Calculated properties

MgCd3S3Se in Cm was studied in GGA-PBEsol, where its directionally averaged hole effective mass (harmonic mean) equals 0.333 m_0, its shear modulus (VRH average) equals 16.92 GPa, its E_Hill equals 46.23 GPa, its Poisson's ratio from the Hill-averaged bulk and shear moduli equals 0.366 and its longitudinal wave velocity of the polycrystalline aggregate equals 4.233 km s⁻¹.